[PBEsol] ordered In0.25Ga0.75P (space group R3m, #160), biaxial ε_∥ = +1.5%, (0001) plane: lattice constant a = 3.978 Å, cell length c = 38.28 Å, ρ_calc = 4.254 g/cc, mean distance to the closest neighbouring atom = 2.378 Å, minimum first-shell distance around Ga = 2.346 Å, first-shell Ga bond distance (max.) = 2.411 Å
[r2SCAN+D3(BJ)] BiSbS3 (space group R3m, #160): lowest zone-centre optic mode frequency (negative when imaginary) = 45.03 1/cm
[CHGNet 0.3.0 (machine-learned potential)] InGaZnO4 (space group R3m), +3% uniaxial strain along [0001]: strain energy E_s = 4.684 meV atom⁻¹, uniaxial stress (+ tensile, − compressive) = 4.201 GPa
[PW91] HfSeTe, 2D form, +6% in-plane biaxial strain: calculated minimum direct band gap = 1.001 eV
[rSCAN] TiNbN2 (space group P4/mmm, #123), +2.4% equibiaxial strain in (110), other strain components zero: DOS near E_F (about ±0.2 eV) = 0.508 states/eV per atom
[r2SCAN] rock-salt AgCl (space group Fm-3m), +3.38% shear strain between [110] and [001]: calculated energy band gap = 1.4 eV [observed: unstrained AgCl (Fm-3m): band gap = 3.25 eV]
[GW (G₀W₀@PBE)] rutile MgF2 (space group P4_2/mnm, #136): calculated minimum direct band gap = 11.14 eV [observed: band gap = 12.2 eV]
[LDA] RbCdCl3 (space group P63mc) (remark: doubtful): harmonic mean of the directional hole effective masses = 0.971 m_e